Calculated properties

Task: estimate the r2SCAN result for rhombohedral Bi₂Cl₉ (R3̄).
Answer: density 2.77 g/cm³ and cohesive energy 2.17 eV/atom